We ran r²SCAN with HSE06 band edges on a Ni dopant on a Zr site (Ni(Zr)) in BaZrO3 (#140) (remark: further charges may be stable) and found that its transition level above valence band (+2/0) is 0.84 eV, its transition level below conduction band (+2/0) is 3.86 eV, its transition level above valence band (0/-2) is 1.68 eV and its transition level below conduction band (0/-2) is 3.02 eV.

We ran HSE06 on Ca on U's site in Ba2CaUO6 (C2/m) and found that its transition level above valence band (-1/-2) is 1.71 eV, its transition level below conduction band (-1/-2) is 2.40 eV, its transition level above valence band (-2/-4) is 2.19 eV and its transition level below conduction band (-2/-4) is 1.92 eV.

We ran r²SCAN with HSE06 band edges on a missing Al atom (v(Al)) in ZnAlAsS (#160) and found that its zero phonon line (electron capture at charge +3) is 1.46 eV, its relaxation energy (electron capture at charge +3) is 0.63 eV, its emission peak if radiative (electron capture at charge +3) is 0.84 eV and its emission width at 300 K (electron capture at charge +3) is 0.43 eV.

We ran r2SCAN on a (0 0 1) slab of CaCuSi4O10 (#130) (top layer a half layer of Ca, then CuO4, from the bulk band edges) and found that its electron affinity is 2.59 eV.

When interstitial Au in wurtzite AlN (P63mc) is calculated with r²SCAN with HSE06 band edges (remark: further charges may be stable), the unpaired electrons (charge +3) is 2, the unpaired electrons (charge +1) is 0.00 and the unpaired electrons (charge -1) is 0.00.

We ran r²SCAN with HSE06 band edges on a Zr dopant on an Y site (Zr(Y)) in cubic KY3F10 (under the most favorable growth conditions for the defect) (remark: further charges may be stable) and found that its formation energy with Fermi level at valence band top (charge +1) is -6.54 eV, its formation energy with Fermi level at valence band top (charge 0) is 0.57 eV, its formation energy with Fermi level at valence band top (charge -1) is 8.78 eV, its formation energy with Fermi level at valence band top (charge -2) is 17.44 eV and its formation energy with Fermi level at valence band top (charge -3) is 26.00 eV.

We ran HSE06 on the (001) surface of Mg2P2Se6 (C2/m) (ending in 3 Se over P, from the bulk band edges) and found that its ionization potential is 6.53 eV.

When a (11-20) slab of MgZn7O8 (#156) (top layer Zn4O4, then MgZn3O4, from the bulk band edges) is calculated with r2SCAN, the electron affinity is 4.78 eV.

We ran r²SCAN+rVV10 on the (100) surface of In4Se3 (Pnnm) (ending in In over In and InSe) and found that its tensile surface stress averaged over directions is -0.2 N/m.

We ran r²SCAN with HSE06 band edges on Si on Zr's site in monoclinic ZrO2 (P21/c) (in the growth that favours it most) (remark: further charges may be stable) and found that its formation energy with Fermi level in mid gap is 2.83 eV.

When a (3 1 1) slab of rock-salt GaN (#225) (top layer a half layer of N, then Ga) is calculated with r2SCAN, the outer atoms move out from slab middle (N) is 0.20 Å.

We ran HSE06 on VS2 (#194) and found that its theoretical layer band gap is 0.91 eV.